DFT results

Formula, Symmetry, Method, Result
Sr3Pt4Zn4, Immm, r2SCAN, C11 88.4 GPa; C12 48.8 GPa; C13 63.0 GPa; C22 128 GPa; C23 84.1 GPa; C33 132 GPa
La5Fe2, C2/c, r2SCAN, C46 -0.8 GPa
LaCuSi, P63/mmc, r2SCAN, C11 164 GPa; C12 45.1 GPa; C13 62.8 GPa; C33 115 GPa; C44 48.4 GPa
CaMgNi2In4, Amm2, r2SCAN, C11 109 GPa; C12 63.6 GPa; C13 54.1 GPa; C22 109 GPa; C23 44.7 GPa; C33 104 GPa
C8H16N2O2, P21/c, r2SCAN+rVV10, C11 40.2 GPa; C12 2.5 GPa; C13 3.9 GPa; C22 23.4 GPa; C23 10.4 GPa; C33 16.9 GPa
BiInS3, Pnma, r2SCAN+rVV10, C44 17.9 GPa; C55 13.2 GPa; C66 31.0 GPa
Y4Ni4Ga, C2/m, r2SCAN, C46 -3.9 GPa
TlCr3Se5, C2/m, r2SCAN, C44 37.3 GPa; C55 24.9 GPa; C66 22.4 GPa; C15 -4.6 GPa; C25 1.6 GPa; C35 -4.4 GPa